Simulation summary

O-deficient site (V_O) with added S close to the a-HfO2/a-SiO2 interface (a-HfO2 side of interface 1, d = 0.3 Å) was studied in TASK (remark: one site in one model; shallow levels aren't counted; the passivant doesn't stay bonded at the defect; includes a wider rearrangement of the stack; a more oxidized form may be more stable; a charge that is stable in HSE06 wasn't tried in r2SCAN), where its equilibrium charge state for EF = E_VBM of a-HfO2 equals 6 e and its q at EF = E_CBM of amorphous HfO2 equals -2 e.
The band of the bend of SiH bonded to three Si (the higher in wavenumber of 2 such; 2 modes per cell) at the reacting site after the step Ge2H6(g) → GeH3* + GeH3* (at two bonded surface atoms (bare Si and bare Ge)) on Si(110) surface with all other sites capped by H (slab model with a cell area of 1.3 nm²) was studied in r2SCAN+rVV10 (remark: not checked against measurements; the product may have lower forms), where its infrared intensity I⊥ (per cell, field perpendicular to the surface plane) equals 0.1 km/mol.
Within r2SCAN on r2SCAN+rVV10 geometries, an N atom (in C4H13N2OTi; bonded to 2 C and Ti) of the adsorbed product of the step O-Ti(NMe2)3* + H2O → O-Ti(NMe2)2(OH)* + HNMe2 (earlier: Ti(NMe2)4 binds at O-H and loses NMe2 as HNMe2) on OH-terminated amorphous Ta2O5 (4.7 OH nm⁻²) (at a coverage of 0.79/nm²) (remark: one small patch, and a learned potential made the glass; the surface is metastable, as it has a lower form; the product may have lower forms) is found to have a ground-state Bader charge of N of -1.23 e, a Bader atomic charge q(N) in the core-hole final state, hole charge counted of -1.17 e and an increase in the adsorbate's Bader electron population with the core hole (an overestimate of the charge transfer) of 0.23.
The strontium–silicon complex (Sr_Hf–Si_Hf) in monoclinic HfO2 [P21/c, No. 14] (charge-state-specific ground-state geometry) was studied in hybrid DFT (HSE06) (remark: not checked against measurements), where its formation energy relative to the unstrained crystal at -1.5% hydrostatic volume strain, charge -2, Fermi energy at the valence band edge equals 267 meV, its formation energy relative to the unstrained crystal at +1.5% hydrostatic volume strain, charge -2, Fermi energy at the valence band edge equals -247 meV, its change in defect formation energy at -2% biaxial strain in the (001) plane for charge state -2, with the Fermi level at the VBM equals 424 meV, its change in defect formation energy at +2% biaxial strain in the (001) plane for charge state -2, with the Fermi level at the VBM equals -482 meV, its formation energy change ΔE_form at the VBM for defect charge -2 (uniaxial stress ∥ [100], -1% strain) equals 208 meV and its formation energy change ΔE_form at the VBM for defect charge -2 (uniaxial stress ∥ [100], +1% strain) equals -218 meV.
An H atom (neighbours Zn at 1.69 Å (which has 3 O), Ga at 1.76 Å (4 O); nearest O at 2.56 and 2.65 Å) at an O vacancy holding one H (charge 0; as H on metal; the missing O was bonded to 1 In, 1 Ga and 1 Zn; nearest metals Ga at 1.9 Å, Zn at 2.0 Å, In at 2.1 Å, In at 3.2 Å and In at 3.2 Å) in a-InGaZnO (In:Ga:Zn = 2:3:1) was studied in LAK on r2SCAN geometries (remark: a learned potential made the glass; it may ionize in a larger cell; this form is never the stable one in HSE06), where its l = 0 component of the spin population in the atom's PAW augmentation sphere equals 0.015 electrons.
Within hybrid DFT (HSE06), the vacancy–gallium complex (V_Si–Ga_Si) in 4H-SiC [P63mc, No. 186] (at two h-type Si lattice sites, spin moment 2 μB in the -1 charge state and 3 μB in the -2 charge state) (remark: the same atoms are lower as another defect; the spin is unsure; may be a broken-symmetry spin state; the pair isn't bound at some charges; such energies were too low in their lab check) is found to have a classical (Franck-Condon) emission energy for radiative electron capture at charge -1 of 1.17 eV, an E_opt (vertical), electron photoionization to the conduction band from charge -2 of 1.63 eV, an Eem for hole capture at q = -2 (vertical, if radiative) of 1.51 eV and a vertical absorption energy for exciting a valence band electron to the defect at charge -1 of 1.97 eV.
An Al atom (in AlCl2; bonded to 2 Cl, and to 2 N of the surface) of the adsorbed product of the step N-H* + AlCl3 → N-AlCl2* + HCl on NH2-functionalized α-cristobalite SiO2(101) (4.9 groups/nm²) (at a coverage of 0.61/nm²) was studied in PBEsol ΔSCF on r2SCAN+rVV10 geometries (remark: its lab check passed, but had no case like this; one of several forms of this termination; the surface is metastable, as it has a lower form; its calibration, in a metal, may not carry over; the product may have lower forms), where its BE(Al 2p3/2) relative to E_vac of the surface prior to adsorption (single-line experimental calibration) equals 78.76 eV.
Within DD-RSH-CAM, lanthanum replacing silicon (La_Si) in α-Si3N4 (6c site, 4-fold coordinated by nitrogen, average site–N distance 1.74 Å) (remark: this charge state isn't settled) is found to have a shortest La–N bond length, q = +1 of 2.36 Å and a displacement of La from the lattice site in charge state +1 of 2.32 Å.
Within transition-state theory on r2SCAN+rVV10, the reaction Ge-Se + NH3 → Ge-NH2 + H-Se of one molecule with one Ge-Se bond in amorphous GeSe2 (at one 2.37 Å bond picked for a low transition state, with the attacked Ge bonded to 4 Se, and the leaving Se to 2 Ge at an angle of 101° to the bond) (remark: not checked against measurements; a learned potential made the glass; a higher saddle may lie on the way; no tunnelling or back reaction) is found to have a log₁₀(k0/s⁻¹) at 25 °C, with the zero-point term absorbed into the prefactor k0 of 15.5, a log₁₀ k (k in s⁻¹, from the reactant complex, 400 °C) of 8.7, a common logarithm of the rate per bond in s⁻¹ at sorption equilibrium with 1 bar of gas at 400 °C of 3.3, a log₁₀(k0/s⁻¹) at 400 °C, with the zero-point term absorbed into the prefactor k0 of 14.3, a log₁₀ k (k in s⁻¹, from the reactant complex, 900 °C) of 10.8 and a common logarithm of the rate per bond in s⁻¹ at sorption equilibrium with 1 bar of gas at 900 °C of 4.5.
the gas-phase ligand exchange NbCp(CO)4 + Al(CH3)3 → Nb(CH3)(CO)4 + Al(CH3)2Cp was studied in transition-state theory with Eckart tunneling on ωB97M-V//ωB97X-D3(BJ) (remark: not checked against measurements; part of the path wasn't followed, so the barrier may be higher), where its common logarithm of the high-pressure limiting rate coefficient in cm³ molecule⁻¹ s⁻¹ at 100 °C equals -43.0, its common logarithm of the high-pressure limiting rate coefficient in cm³ molecule⁻¹ s⁻¹ at 200 °C equals -35.8, its common logarithm of the high-pressure limiting rate coefficient in cm³ molecule⁻¹ s⁻¹ at 300 °C equals -32.1 and its common logarithm of the high-pressure limiting rate coefficient in cm³ molecule⁻¹ s⁻¹ at 400 °C equals -29.7.
An O atom (bonded to 3 Ga; 2.64 Å from the defect) at an O vacancy with one H 3.0 Å away (charge -1; as H on metal; the missing O was bonded to 3 Ga; the metals nearest to the vacant site are Ga at 1.0 Å, Ga at 1.8 Å, Ga at 2.5 Å, Ga at 3.0 Å and Ga at 3.2 Å) in am-Ga2O3 was studied in LAK on r2SCAN geometries (remark: such values missed their lab check; a learned potential made the glass; metals trap two of the electrons; includes a lasting rearrangement of the glass), where its electric quadrupole coupling constant C_Q of the O-17 nucleus equals 6.21 MHz.
An added N atom (bonded to 1 H at 1.02 Å and 2 Si at 1.69 to 1.74 Å; 0.2 Å into the amorphous Si4O5N2 from the interface) at an O vacancy with added NH (charge 0; 0.2 Å into the amorphous Si4O5N2 from the interface) in a stack of Si4O5N2 on (001)-oriented Si was studied in hybrid DFT (HSE06) (remark: one small model of the interface), where its ground-state IAO charge of N equals -1.03 e.
the aqueous oxidation of the Si-H bond of Si(CH3)3-H (a cluster model of hydrogen-rich SiC or SiCO) by HO2⁻ (3 additional explicit water molecules, 1 M etchant, stepwise oxidation) was studied in DLPNO-CCSD(T)/CBS//B3LYP-D4 plus ωB97M-V/SMD solvation (remark: this method missed its lab check; the change with temperature is unreliable), where its log10 k (Eyring, per bond, k in s⁻¹, 80 °C, 1 M etchant) equals -4.5.
Os on Ti's site in tetragonal SrTiO3 [I4/mcm] (charge +1, spin 3/2, about C1 symmetry) was studied in r2SCAN on HSE06 geometries (remark: some of the distortion may be the host's own), where its total oxygen spin population equals 1.04 electrons, its total osmium spin population equals 1.80 electrons, its total strontium spin population equals 0.02 electrons and its total titanium spin population equals 0.14 electrons.
Within rev-vdW-DF2, solid FePb2(hfac)6 (molecular crystal, P-1, 1 formula unit per primitive cell, disordered crystal approximated by an ordered cell) is found to have a ρ_calc of 2.530 g/cm3 and a wavenumber of the softest optical mode at Γ of 20 cm^-1.
An N atom (bonded to 3 Ga at 1.84 to 1.85 Å; 2.2 Å from the defect's centre; 6.3 Å into the GaN from the interface at the N face (000-1) of GaN) at a Ga vacancy (charge -2; spin moment 1 μB; 4.2 Å into the GaN from the interface at the N face (000-1) of GaN) in a stack of Al2O3 on GaN(0001) was studied in hybrid DFT (HSE06) (remark: one small model of the interface; the glass has partly ordered), where its ground-state IAO charge of N equals -0.91 e.
Within hybrid DFT (HSE06), silver replacing yttrium (Ag_Y) in YAl3N4 [Cm, No. 8] (ordered phase of the alloy) (remark: a further charge may be stable) is found to have a most positive stable charge of 2 e and a minimum stable charge state of -2 e.
Within hybrid DFT (HSE06), the yttrium–nitrogen complex (Y_Al–N_O) in α-Al2O3 [R-3c, No. 167] (charge-state-specific ground-state geometry) (remark: the pair may not be bound; not checked against measurements) is found to have a lowest principal value of the elastic dipole tensor for q = -1, EF = E_VBM (positive = expansive) of 14.2 eV, a P2 (principal elastic dipole components ordered P1 ≤ P2 ≤ P3, positive = expansive), q = -1, EF = E_VBM of 32.5 eV and a highest principal component of the elastic dipole tensor, P_max (charge state -1, Fermi level at the valence band maximum, positive for expansion of the host) of 34.2 eV.
Within r2SCAN+rVV10//rev-vdW-DF2, the reaction AlH2(N(CH3)3)* → AlH(N(CH3)3)* + H* on Al/Cu-terminated η2-CuAl(001) (axes b < c < a) (remark: the same calculation in rev-vdW-DF2 missed its lab check) is found to have a reaction barrier measured from the adsorbed reactant of 0.71 eV.
The reaction WF6 → WF5* + F* (dissociative adsorption) on Re(0001) clean surface (1.05 nm² simulation cell) was studied in r2SCAN+rVV10 (remark: this method missed its lab check on barriers; a barrierless path may exist; a higher saddle may lie on the way; the saddle covers only a later part of the step), where its energy barrier measured from the start of the path equals 0.02 eV, its ETS relative to separated reactants equals -1.24 eV and its energetic span of the reaction path (largest rise from any state to a later one) equals 0.02 eV.
the intermediate in the aqueous cleavage of the Si-O bond of Si(CH3)(OH)2-OSiH3 (a cluster model of a low-k organosilicate) by HF2⁻ (6 further explicit waters, etchant at 1 mol/L, associative path; at this point: adduct) was studied in B3LYP-D4/C-PCM, where its Si–O distance to the leaving group equals 1.743 Å, its new-bond length d(Si–F) equals 1.841 Å and its bond angle between the newly attached and departing groups equals 173 degrees.
Within harmonic transition-state theory on RPBE//rev-vdW-DF2, formation of cyclo[CCHCH2CHCHCHCHCH]* and H* from cyclo[CH2CHCHCHCHCHCHCH]* on the Rh(100) facet is found to have a decadic logarithm of the forward rate coefficient in s⁻¹ at 200 °C of 5.8, a decadic logarithm of the forward rate coefficient in s⁻¹ at 300 °C of 7.1, a decadic logarithm of the forward rate coefficient in s⁻¹ at 400 °C of 8.0 and a log10 of the reverse rate coefficient in s⁻¹ per surface site at 300 °C, for unit coverages of the reacting species of 8.9.
Within r2SCAN+rVV10, monoclinic (P21/c) HfO2 with Gd on 12.5% of the cation sites and compensating vacancies on 3.12% of the O sites (clamped to the polar phase's (001) plane at 0% biaxial strain, in its own lowest orientation, one quasi-random Hf28Gd4O62 cell) (remark: not checked against measurements) is found to have an energy relative to the polar o-phase (Pca2_1) film of -9.4 meV per formula unit.
Within HSE06 + transition-state theory with r2SCAN prefactors, interstitial H in amorphous In-Si-Zn oxide (In:Si:Zn = 3:1:2) (145-atom sample no. 2) (remark: a learned potential made the glass; the activation energy is too high, to judge by measurements on In-Ga-Zn oxides) is found to have a lg(D / cm² s⁻¹) at 100 °C for q = +1 of -19.1, a lg(D / cm² s⁻¹) at 200 °C for q = +1 of -15.4, a lg(D / cm² s⁻¹) at 300 °C for q = +1 of -13.0 and a lg(D / cm² s⁻¹) at 400 °C for q = +1 of -11.3.
Within binary-encounter-Bethe (BEB) theory on Hartree-Fock orbitals with an ωB97M-V threshold, gaseous ZnCl2(PMe3) (name: dichloro(trimethylphosphine)zinc) (remark: this method missed its lab check) is found to have a maximum total ionisation cross section by electron impact of 20.4 Å².
dangling bond on a germanium atom with two Ge and one O nearest neighbors, in the vicinity of the GeO2/Ge(001) interface (0.9 Å into the Ge from interface 1, total charge 0, reaction: Ge-H + NH3 → Ge-NH2 + H2) was studied in r2SCAN+rVV10 (remark: one path at one site in one model; the bonds that change differ from those named; an end point may not be fully relaxed; may include a change elsewhere in the stack; more than one step, with one saddle converged; not checked against measurements), where its transition-state energy relative to the isolated neutral passivated site and gas-phase NH3 equals 1.58 eV.
Within optB86b-vdW on r2SCAN geometries, vacancy-assisted niobium migration in CuAl2 [I4/mcm, No. 140] (on the Al sublattice, in a pair with one Al vacancy) (remark: the same calculation in r2SCAN missed its lab check) is found to have a diffusion activation energy at constant vacancy concentration of 0.68 eV.
Be on Ga's site next to P on N's site in wurtzite GaN [P63mc] (charge +1) was studied in DFT (r2SCAN) (remark: such values missed their lab check, which had only other elements), where its initial-state Ga 2p BE shift vs. pristine bulk (one atom, 3.7 Å from defect center) equals 0.28 eV and its initial-state Ga 2p BE shift vs. pristine bulk (one atom, 3.8 Å from defect center) equals 1.35 eV.
a single P adatom on monolayer h-BN was studied in rev-vdW-DF2 (remark: the same calculation in r2SCAN+rVV10 missed its lab check on barriers; the search for paths was incomplete; functionals disagree on its spin), where its Ea for hopping along the fast-diffusion direction equals 0.002 eV.
Within rev-vdW-DF2//r2SCAN+rVV10, the reaction O-H* + Ta(NMe2)5 → O-Ta(NMe2)4* + HNMe2 (first ligand exchange) on hydroxylated hexagonal La2O3(0001) surface with 10.0 OH/nm² (1.20 nm² simulation cell) (remark: not checked against measurements) is found to have an adsorption energy before reaction (negative if bound) of -0.90 eV, a net reaction energy including product desorption, from separated reactants to separated products of -1.41 eV, a reaction energy at the most stable site found, from separated reactants to separated products of -1.46 eV, a reaction energy from separated reactants to adsorbed products, before desorption of -1.61 eV and a desorption energy of the gaseous product of 0.20 eV.
Within DFT (r2SCAN), Zr migration by the vacancy mechanism in Ru2Al3 [I4/mmm] (starting from Zr on Ru's site and a vacancy of Ru, whose lowest pair has Zr moved to Al's site) (remark: this method missed its lab check) is found to have a diffusion activation energy at constant vacancy concentration of 2.79 eV.
Ba/Ta co-doped orthorhombic Pbcn Hf0.5Zr0.5O2 with 3.12% Ba and 6.25% Ta on the cation sites (fully relaxed Zr15Hf14Ta2BaO64 supercell, one special quasi-random structure) was studied in HSE06 on r2SCAN+rVV10 geometries (remark: not checked against measurements), where its calculated electronic band gap (counting any defect levels) equals 5.61 eV.